Simulation summary

InGaSSe2 (R3m) / r²SCAN+D3(BJ) / mh* (harmonic average over directions) 0.548 m_0
Ga2TeS (P-3m1), sheet, 1 layer / DFT-LDA / mh* (harmonic average over directions) 0.170 m_0
NaPSe3 (C2/m) / r²SCAN (remark: doubtful) / mh* (harmonic average over directions) 0.706 m_0
ordered Mg0.5Cd0.5Se0.75Te0.25 (R3m) / GGA-PBEsol / mh* (harmonic average over directions) 0.284 m_0 / shear modulus (VRH average) 14.37 GPa / Hill-averaged Young's modulus 39.03 GPa / second-order elastic constant C11 70.91 GPa / second-order elastic constant C12 36.69 GPa
KLaHfZrO6 (Cm) / r²SCAN / mh* (harmonic average over directions) 2.217 m_0
CdNbVO6 (Amm2) / GGA-PBEsol (remark: doubtful) / mh* (harmonic average over directions) 1.978 m_0
Hf2SnS6 (P-31m) / DFT-LDA / mh* (harmonic average over directions) 0.842 m_0
ordered Rb0.8K0.2F (I4/m) / r²SCAN (remark: doubtful) / mh* (harmonic average over directions) 2.874 m_0
LiBeAs (P63mc) / GGA-PBEsol / mh* (harmonic average over directions) 0.228 m_0 / shear modulus (VRH average) 63.47 GPa / Hill-averaged Young's modulus 147.9 GPa / second-order elastic constant C11 165.6 GPa / second-order elastic constant C12 44.75 GPa
ScSCl (Pmmn), 2D form, N = 3 layers / r²SCAN+D3(BJ) / mh* (harmonic average over directions) 0.471 m_0
FrCdP (P4/nmm) / r²SCAN / mh* (harmonic average over directions) 0.568 m_0
CsRbTe3 (Cmc21) / DFT-LDA / mh* (harmonic average over directions) 1.139 m_0